In experiments on SiO2 (amorphous), the ionisation energy is 9.4 eV.
Q: What does HSE06@PBE give for a (001)-oriented surface of stishovite (SiO₂) (5.4 Å slab)?
A: The ionization energy is 9.35 eV.